initially clean Mo(100) after adsorption of 2.5 F atoms per nm², A = 0.79 nm² per surface cell by rev-vdW-DF2//r2SCAN+rVV10 (remark: a rebuilt layer, which a real surface needn't reach; r2SCAN+rVV10 missed its lab check on level shifts; r2SCAN+rVV10's magnetism here may be an artefact) → electronic work function 4.63 eV, Δφ vs. the unmodified surface 0.27 eV
HCOO adsorbed on Ru(101̄5), lateral cell area: 1.35 nm² by rev-vdW-DF2 (remark: lies above a mixture of thinner and denser layers in rev-vdW-DF2) → Φ at 8.1 adsorbates per nm² 4.40 eV, average Bader charge per adsorbate at a coverage of 8.1 nm⁻² -0.57 e